DFT results

the reaction Ta(NH2)F3* + H* → Ta(NH2)F2* + HF* on N-terminated ε-TaN(10-11); r2SCAN+rVV10//rev-vdW-DF2 (remark: the same calculation in rev-vdW-DF2 missed its lab check; freeing the products takes more than this barrier; a reactant or product has no intact minimum); activation barrier from the separately adsorbed reactants: 2.99 eV